DFT results

crystal, space group, system, theory, result
ZrNb3Mn8, "Cm, monoclinic", (20-1) surface plane, DFT-r2SCAN, surface energy 2.33 J/m2
sodium cuprate(III), "R-3m, rhombohedral", -, r2SCAN+U, shear modulus 79 GPa; Young's modulus 197 GPa